Calculated properties

At the LDA level, rutile TiO2 (P42/mnm) (remark: doubtful) shows a static ε_r of 178. Experimentally, it has a static permittivity of 90 (rutile, microwave substrate).
According to GGA-PBEsol, Zn2Mg3O5 (C2/m) has a ΔE_f of -2.3 eV per atom.
According to SevenNet-l3i5 (machine-learned potential), NaAg2PS4 (I-42m) has a VRH shear modulus G of 9.13 GPa, a Young's modulus (Voigt–Reuss–Hill average) of 25.34 GPa, a C11 of 51.60 GPa, a C12 of 34.28 GPa, a C13 of 34.26 GPa and a C33 of 37.76 GPa.
At the revPBE level, ZnCd2MgSe4 (Imm2) shows an average electron effective mass of 0.11 mₑ.
According to GGA-PBE, MoWN2Br2 (P-6m2) has a ΔE_f of 0.4 eV per atom.
At the MS2 level, a sheet of Sc2SeTe2 shows a ΔE_f of -1.4 eV per atom.
According to GGA-PBEsol, Sn2NF4Cl (Pmmm) has a V/N of 20 Å³ per atom.
According to LDA, HfSi2C3 (Cmc21) (remark: doubtful: it includes the strain energy of another functional's geometry) has a ΔE_f of -0.2 eV per atom.
At the PET-OMAD-S (machine-learned potential) level, BeMgTe4 (P21/c) shows a VRH shear modulus G of 30.56 GPa, a Young's modulus (Voigt–Reuss–Hill average) of 76.28 GPa, a Poisson's ratio (Hill) of 0.248, a longitudinal acoustic velocity (polycrystalline average) of 3.909 km/s, a transverse wave speed c_T in a polycrystalline solid of 2.263 km/s and a Debye temperature from elastic constants of 255.0 K.
At the PBE0@PBE level, Ge2SiN4 (P21/m) ((010)-plane biaxial strain: -0.8%) shows a computed band gap E_g of 4.8 eV.
According to SevenNet-l3i5+D3(BJ) (machine-learned potential), ZrLi2N2 (P-3m1) has a lowest optical-branch frequency at the BZ center (negative for an imaginary mode) of 248.7 1/cm.
According to GGA-PBEsol, ZnHgS2 (P3m1) has a K_0 of 67 GPa.
At the TPSS level, NbLuSe4 (P-6m2) shows an electronic DOS in a window of about ±0.2 eV centered on the Fermi energy of 1.056 states/eV per atom.
According to GGA-PBE, Zn5S2SeTe2 (C222) has a V/N of 24 Å³ per atom.
According to LDA, alpha-Ti3C2Si (under biaxial strain of +2.4% in the (0001) plane, other dimensions fixed) has an electronic DOS in a window of about ±0.4 eV centered on the Fermi energy of 0.304 states/eV per atom, a ΔE vs. the undeformed cell of 20.03 meV atom⁻¹ and a mean in-plane stress σ_∥ (positive = tensile) of 11.12 GPa.
According to HSE06@PBE, KInPI (R3m) has a computed band gap E_g of 1.8 eV.
According to PBE+D3(BJ), ZnPbSiS4 (R3m) has a V/N of 22 Å³ per atom.
At the PET-OMat-S (machine-learned potential) level, MnFeBiSrO6 (R3) (uniaxially strained by -3% along [0001]) shows a V/N of 12 Å³ per atom.
According to GGA-PBE, HgCdSSe (P3m1) has a V/N of 28 Å³ per atom.
According to GGA-PBEsol, C15 Pt2Ca (Fd-3m) (external pressure of 1.5 GPa) has a computed band gap E_g of 0.0 eV.
According to GGA-PBEsol, Sn2GeSe3 (P-3m1) has a ΔE_f of -0.4 eV per atom.
According to r²SCAN, AlGaB2N4 (Cm) ((100)-plane biaxial strain: -2%) has a cell parameter a of 10.56 Å, a b-axis lattice constant of 2.779 Å, a length of lattice vector c of 4.915 Å, a ρ_calc of 4.493 g cm⁻³, an average nearest-neighbour interatomic distance of 1.652 Å and a minimum distance from Ga to its nearest neighbors of 1.836 Å.
According to PBE+D3(BJ), WSSe (P-6m2) (-1.6% biaxial strain in the (0001) plane) has a lowest optical-branch frequency at the BZ center (negative for an imaginary mode) of 20.25 1/cm.
According to GFN1-xTB (tight binding), Ge3C (P3m1) has a lowest optical-branch frequency at the BZ center (negative for an imaginary mode) of 60.97 1/cm.